With PET-OMat-S (machine-learned potential), we obtain for LaSn2Pb (P4/mmm) a Hill-averaged shear modulus GH of 20.56 GPa, an aggregate Young's modulus Y (VRH) of 54.31 GPa, an ω_max(Γ) of the simulation cell of 124.7 cm-1, a ΔE_mix vs. Pm-3m LaPb3 and Pm-3m LaSn3 of 8.394 meV per atom, a Poisson's ratio (Voigt–Reuss–Hill average) of 0.321 and an isotropic aggregate VP of 3.049 km/s.
Calculations on a (10-10) slab of hcp Hf (P6_3/mmc) (film thickness 5.5 Å) with r²SCAN yield a DOS within ~0.2 eV of EF of 1.401 states/eV per atom.